Simulation summary

lanthanum zinc telluride (La5Zn2Te) (I4/mcm); r²SCAN; energy of formation: -0.60 eV/atom
KBi(C2O4)2·5H2O (Fdd2); r2SCAN+rVV10; energy of formation: -1.24 eV/atom
KGaGeS4 (P21); r2SCAN+rVV10; energy of formation: -0.91 eV/atom
Ca5Pt2Ag (I4/mcm); r²SCAN; energy of formation: -0.69 eV/atom
La2OS2 (Cmc21); r²SCAN; energy of formation: -2.97 eV/atom
rubidium actinium neptunium telluride (Rb2AcNpTe4) (P2/m); r2SCAN+rVV10; energy of formation: -1.59 eV/atom
barium lanthanum iridium oxide (BaLaIrO6) (P312); r²SCAN; energy of formation: -2.01 eV/atom
sodium chromium rhodium selenide (Na2CrRh2Se6) (C2/m); r²SCAN; energy of formation: -0.80 eV/atom